{"formula": "TlNa2Bi", "sg": "Pmmn", "xc": "SG4", "Debye temperature from elastic constants [K]": 171.6}